Simulation summary

Crystal	Space group	experiment	Theory	Remark	Energy of formation [eV per atom]
cubic MgZrRu4	F-43m, no. 216	-	optB88-vdW	-	-0.17
triclinic ZnCd5S4Te2	P1, no. 1	-	r2SCAN+SOC	-	-0.72
In4AlN2P3	R3m	-	HSE06	-	-0.15
monoclinic CaWO4	P2/c, no. 13	CaWO4 (I41/a): formation enthalpy = -387 kcal/mol (298 K)	LAK	doubtful: it includes the strain energy of another functional's geometry	-2.92
monoclinic PtAlF6	C2/m, no. 12	-	vdW-DF3-opt1	doubtful: it includes the strain energy of another functional's geometry	-2.27
Sc2AlN3	P-3m1	-	r2SCAN	-	-1.90
SrHN	I4mm	-	r2SCAN	-	-0.82
tetragonal ScMo2Al4	I4/mmm, no. 139	-	SevenNet-0 (machine-learned potential)	-	-0.41
tetragonal LaNi2P2	I4/mmm, no. 139	-	SCAN	doubtful: it includes the strain energy of another functional's geometry	-1.05
tetragonal Pt2RhCu5	I4/mmm, no. 139	-	PET-OMAD-S (machine-learned potential)	-	-0.06
rhombohedral BaBi2Al2O7	R32, no. 155	-	AM05	-	-2.14
Zr6MnIn2	P-62m	-	r2SCAN	-	-0.21
rhombohedral Ta2MoN3	R32, no. 155	-	RPA@r2SCAN	-	-0.94
cubic HfRuFeAl	F-43m, no. 216	-	PET-OMat-S (machine-learned potential)	-	-0.51
tetragonal K2MgGeS4	I-42m, no. 121	-	rev-vdW-DF2	-	-1.18
trigonal Cu3CdZn2O6	P3m1, no. 156	-	r2SCAN	-	-0.96
TiRuCu2	P4/mmm	-	PBEsol	-	-0.25
cubic Sr2AuP	Fm-3m, no. 225	-	PBEsol	-	-0.89
tetragonal ScNbGa	P4/nmm, no. 129	-	r2SCAN	-	-0.50
tetragonal Ag2CdSiTe4	I-42m, no. 121	-	r2SCAN	-	-0.22
NiAgCu2	P2/m	-	BLYP	-	0.13
tetragonal TaGe	I4_1md, no. 109	-	TM	-	-0.11
cubic KSrMg4	F-43m, no. 216	-	r2SCAN	-	0.04
monoclinic Ag3ScIn2Se6	C2/m, no. 12	-	PBEsol	-	-0.49